PET-OMat-S (machine-learned potential) run on HfTiIr2Co2Ga2 (#115) finished: lowest optical phonon at the zone centre (negative if imaginary) = 93.05 cm⁻¹
r2SCAN meta-GGA run on CaInSeS (R3m) finished: density = 4.464 g/cm³, mean distance to the nearest neighbour = 2.880 Å, lattice constant a = 4.076 Å, lattice constant c = 20.63 Å, mean distance from the In site to its 6 nearest neighbours = 2.929 Å
HSEsol run on Pt-Ni compound Pt2Ni3 (#139) finished: calculated band gap = 0.00 eV
SevenNet-l3i5 (machine-learned potential) run on V-Pt-Zn compound VPt3Zn2 (#123) finished: shear modulus (Hill average) = 53.97 GPa, Young's modulus (Hill average) = 146.4 GPa, elastic constant C11 = 292.6 GPa, elastic constant C12 = 131.9 GPa, elastic constant C13 = 136.3 GPa, elastic constant C33 = 181.2 GPa
r2SCAN meta-GGA run on Ga3BP4 (#121), under 3 GPa pressure finished: lattice constant a = 5.178 Å, lattice constant c = 20.61 Å, density = 4.132 g/cm³, mean distance to the nearest neighbour = 2.128 Å, shortest distance from P to its first shell of neighbours = 2.003 Å, longest distance from P to its first shell of neighbours = 2.024 Å
DFT (PBEsol) run on Ag-Cu-Co-Sn compound Ag2Cu3CoSn2 (#6), under 2 GPa pressure finished: density of states within about 0.2 eV of the Fermi level = 0.509 states/eV per atom
r2SCAN+D3(BJ)-ATM run on La-Y compound LaY4 (#65) finished: density of states within about 0.2 eV of the Fermi level = 1.533 states/eV per atom, energy relative to the R-3m structure = -9.46 meV/atom
r2SCAN meta-GGA run on cobalt gallium boride (Co3Ga2B2) (#65) finished: bulk modulus = 199 GPa